First-principles data

- amorphous In-Ga-Zn oxide (In:Ga:Zn = 2:1:1), Zn atom (bonded to 4 O; 2.34 Å from the defect) at interstitial H (charge +1; as a hydroxyl; nearest metals Zn at 2.3 Å, In at 2.6 Å, In at 2.7 Å, In at 2.9 Å and In at 2.9 Å): r2SCAN (remark: such values missed their lab check; a learned potential made the glass) quadrupole coupling C_Q of ⁶⁷Zn -17.3 MHz, field-gradient asymmetry η 0.41
- bare TiN(100), tetrakis(dimethylamido)molybdenum adsorbed on a full inhibitor layer of aniline (bound by aniline → C6H6N* + ½ H2; 4.5 per nm²), less one molecule per cell,, 1.78 nm² cell: transition-state theory on rev-vdW-DF2//r2SCAN+rVV10 (remark: not checked against measurements; with estimated vibrations) log10 of the rate constant of molecular desorption in s⁻¹ (150 °C) 11.9